compound; space group; system; functional; remark; result
TiAg; Pmma; +1.2% biaxial strain in the (010) plane; PBEsol+DMFT; -; "long-time d-shell moment in the paramagnet (maximum over sites) 0.655 μB; largest instantaneous d-shell magnetic moment 1.796 μB; mass enhancement factor 1.605"
monoclinic Ba2LaNbO6; C2/m, No. 12; uniaxially strained by +2% along [010]; DFT-HSE06; -; calculated lowest direct band-gap energy E_dir 4.640 eV
rock salt BaO; Fm-3m, No. 225; (001) plane strained biaxially by -1%; PET-OMat-S (machine-learned potential); -; lowest zone-centre optic mode frequency (negative when imaginary) 59.96 cm⁻¹
monoclinic NbAu5; P2/m, No. 10; -; OFR2; -; atomic volume 17.3 Å³/atom
orthorhombic In2S; Cmcm, No. 63; -; DFT-r2SCAN; -; mean density of states in a window of roughly ±0.2 eV centred on EF 0.192 states/eV per atom
trigonal SrSnSeO6; P312, No. 149; -; DFT-PBEsol; -; bulk elastic modulus 101 GPa
trigonal Ta3NbN2; P3m1, No. 156; -; WC; doubtful: it includes the strain energy of another functional's geometry; formation energy from the elements -0.94 eV/atom
monoclinic Ba3Zn2Sb4; C2/m, No. 12; -; vdW-DF3-opt2; -; calculated band gap 0.00 eV
hexagonal CaLa3; P-6m2, No. 187; -; DFT-HSE06; doubtful: it includes the strain energy of another functional's geometry; formation energy from the elements 0.04 eV/atom
monoclinic Rb4Pd2Se3S; Cm, No. 8; -; MACE-MPA-0 (machine-learned potential); -; atomic volume 29.8 Å³/atom
tetragonal YCuIn3; I4mm, No. 107; -; DFT-r2SCAN; -; atomic volume 22.6 Å³/atom
tetragonal Ag2AuCu; P4/mmm, No. 123; -; MACE-MPA-0 (machine-learned potential); -; atomic volume 16.5 Å³/atom